First-principles data

formula, space group, theory, result
K2Ca2NpO6, C2/m, r²SCAN, Np magnetic moment 1.03 Bohr magnetons
K2NaUBr6, P21/c, r2SCAN+U, U magnetic moment 2.78 Bohr magnetons
LaTi2Sn, Cmcm, r²SCAN, La magnetic moment 0.24 Bohr magnetons
HfV2Fe9, R-3m, r²SCAN, Hf magnetic moment -0.40 Bohr magnetons; V magnetic moment -2.28 Bohr magnetons
MnPtRhO6, P-31c, r²SCAN, Pt magnetic moment 0.09 Bohr magnetons; Rh magnetic moment 0.35 Bohr magnetons
Sr3EuCl8, I4/mmm, r2SCAN+rVV10, Eu magnetic moment 6.90 Bohr magnetons
TiCrRuAl, F-43m, r²SCAN, Ti magnetic moment -0.23 Bohr magnetons; Cr magnetic moment 2.99 Bohr magnetons; Ru magnetic moment 0.09 Bohr magnetons; Al magnetic moment -0.04 Bohr magnetons
CuCrTeO6, P42nm, r2SCAN+U, Cu magnetic moment -0.98 Bohr magnetons; Cr magnetic moment 2.25 Bohr magnetons
RbBe2UCl8, R-3, r2SCAN+U, U magnetic moment 2.73 Bohr magnetons
NpOF3, C2/m, r2SCAN+rVV10, Np magnetic moment 1.62 Bohr magnetons; O magnetic moment -0.14 Bohr magnetons
Rb2PbNpBr8, P2/m, r2SCAN+U, Np magnetic moment 2.99 Bohr magnetons
SrRu2Zn2B, P4/mmm, r²SCAN, Ru magnetic moment 0.25 Bohr magnetons